Q: What does r2SCAN+rVV10 give for a-Se52As39Ge9 (remark: a learned potential made the glass)?
A: The harmonic phonon specific heat at 500 K is 0.318 kJ/(kg K) and the harmonic phonon specific heat at 600 K is 0.320 kJ/(kg K).

Task: estimate the r2SCAN with HSE06's shift result for a-ZrO2-Ta2O5-GeO2 (19.2 mol% GeO2 and 13 mol% Ta2O5, balance ZrO2) (remark: a learned potential made the glass).
Answer: computed Tauc optical gap 4.973 eV and index of refraction (n) for 633 nm light 2.100

Task: estimate the r2SCAN+rVV10 result for a-In0.41Sn0.32Zn0.27O1.525 (remark: a learned potential made the glass).
Answer: volumetric mass density 6.527 g/cm3, elastic modulus (E) 114.717 GPa, average cation coordination 5.355, average bond length d_avg 2.093 angstrom and ΔE_form -1.727 eV per atom

Task: estimate the r2SCAN result for amorphous ZrO2-doped Al2O3 (14.8 mol% ZrO2) (remark: a learned potential made the glass).
Answer: static relative permittivity ε_r 10.098

Task: estimate the r2SCAN+rVV10 result for a-Si0.31C0.51N0.18 (density 2.903 g/cm³) (remark: a learned potential made the glass).
Answer: pressure 0.2 GPa

Task: estimate the r2SCAN result for Co62P24B14 metallic glass (remark: a learned potential made the glass; this method failed its lab check).
Answer: vibrational contribution to the thermal conductivity at 300 K 0.79 W/mK

Q: What does r2SCAN give for Lu on La's site in amorphous La2O3 (mean over sites) (remark: the same calculation in HSE06 failed its lab check; a learned potential made the glass)?
A: The (+/0) defect level above the top of the valence band is 0.05 eV and the acceptor ionization energy (0/-) is 3.41 eV.

Task: estimate the r2SCAN+rVV10 result for amorphous In89Si11 oxide (remark: a learned potential made the glass).
Answer: Cahill minimum lattice thermal conductivity at 300 K 0.87 W/mK, Cahill-Pohl minimum thermal conductivity at high temperature 0.96 W/mK, longitudinal sound velocity 4.83 km/s and transverse sound velocity v_t 2.43 km/s

Q: What does r2SCAN+rVV10 give for a-ZnO-In2O3-ZrO2 (35.5 mol% ZrO2 and 18.3 mol% In2O3, balance ZnO) (remark: a learned potential made the glass)?
A: The density d is 5.91 g/cm3.

Task: estimate the r2SCAN with HSE06's shift result for a-Se36Ge28As22Te14 (remark: a learned potential made the glass; this method failed a lab check: Tauc gap, between like materials).
Answer: computed Tauc optical gap 1.026 eV

Q: What does r2SCAN+rVV10 give for a-Al2O3-SiO2 (46.2 mol% SiO2, balance Al2O3) (remark: a learned potential made the glass)?
A: The Cahill minimum lattice thermal conductivity at 300 K is 1.3 W/mK, the Cahill-Pohl minimum thermal conductivity at high temperature is 1.6 W/mK, the longitudinal sound velocity is 7.08 km/s and the transverse sound velocity v_t is 3.99 km/s.

Q: What does a learned potential give for amorphous Mg50Si40Ta10 oxynitride with 35% N?
A: The volumetric mass density is 3.646 g/cm3, the atomic density is 82.612 atoms/nm³ and the mean coordination of the cations is 4.533.

Task: estimate the r2SCAN+rVV10 result for a-Si0.66N0.34 (density 3.3 g/cm³) (remark: a learned potential made the glass; the glass is under strong stress; this method failed its lab check; its conductivities tend to be low).
Answer: harmonic (Allen-Feldman) thermal conductivity at 100 K 0.481 W/mK, harmonic (Allen-Feldman) thermal conductivity at 150 K 0.717 W/mK, harmonic (Allen-Feldman) thermal conductivity at 200 K 0.874 W/mK, harmonic (Allen-Feldman) thermal conductivity at 250 K 0.979 W/mK, harmonic (Allen-Feldman) thermal conductivity at 400 K 1.14 W/mK and harmonic (Allen-Feldman) thermal conductivity at 500 K 1.18 W/mK

Task: estimate the r2SCAN+rVV10 result for a-Te40Sb37Ga17Se6 (remark: a learned potential made the glass; this method failed its lab check; its conductivities tend to be low).
Answer: harmonic (Allen-Feldman) thermal conductivity at 600 K 0.144 W/mK

Q: What does HSE06 give for substitutional Se on the N site (SeN) in a-N0.5714Si0.4286 (remark: this method missed its lab check in oxides; a learned potential made the glass; only 3 of 6 sites gave a value)?
A: The standard deviation over sites of the vertical charge transition level above the VBM, charge +1 to 0 is 0.45 eV.

Task: estimate the r2SCAN+rVV10 result for a-SnO2-Ga2O3-SiO2 (22.9 mol% SiO2 and 14.3 mol% Ga2O3, balance SnO2) (remark: a learned potential made the glass; this method failed its lab check; its conductivities tend to be low).
Answer: diffuson thermal conductivity (Allen-Feldman) at 300 K 0.760 W/mK and thermal diffusivity at 300 K 0.319 mm²/s